{"formula": "cubic NaBr(100)/cubic RuSe2(100) interface", "xc": "r2SCAN+rVV10", "work of separation [J/m²]": 0.534, "shortest distance across [Å]": 2.88, "interface dipole [eV]": -0.889}
{"formula": "Nb2Te6I bilayer", "xc": "r2SCAN+rVV10", "normal stiffness [GPa/nm]": 45.3, "shear stiffness [GPa/nm]": 15.2, "gap between the layers' outermost nuclei [Å]": 1.62}
{"formula": "Sc3AlO2", "sg": "P63/mmc", "xc": "PBEsol", "formation energy [eV/atom]": -2.2}
{"formula": "Na4AlSi7ON11", "sg": "P31", "xc": "r²SCAN", "volume [Å³/atom]": 11}